First-principles data

[HSE06 hybrid DFT] Pb3SeO4I2 (Amm2): volume = 22.2 Å³ per atom
[SG4] Y2InP (R-3m): volume = 25.3 Å³ per atom
[MACE-MPA-0 (machine-learned potential)] Ca₄AsS₂Cl (I4/mmm): volume = 24.8 Å³ per atom
[r2SCAN meta-GGA] Y₂ScAg (P4mm): volume = 26.7 Å³ per atom
[HSE06 hybrid DFT] La3ZnIn2 (P4/mmm), +2.25% biaxial strain in the (001) plane: volume = 30.2 Å³ per atom
[DFT (PBEsol)] Hf₂CoN (Cmcm): volume = 13.5 Å³ per atom
[PBEsol+U] BaAg₂TiF₈ (P2/m), under biaxial strain of +1.5% in the (100) plane: volume = 15.7 Å³ per atom
[DFT (PBEsol)] InGa₃P₃As (Amm2), -0.5% [001] uniaxial strain: volume = 22.0 Å³ per atom
[r2SCAN meta-GGA] Fr₂AgAsCl₆ (Fm-3m), under biaxial strain of -1.2% in the (001) plane: volume = 28.7 Å³ per atom
[rMS-RPBEl] In₃AlBi₄ (R3m): volume = 37.6 Å³ per atom
[r2SCAN+D4+SOC] AgZn2InO4 (I-42m), -1% uniaxial strain along [110]: volume = 13.6 Å³ per atom
[HSE06 hybrid DFT] MgCd2Sc6In3 (C2/m): volume = 22.3 Å³ per atom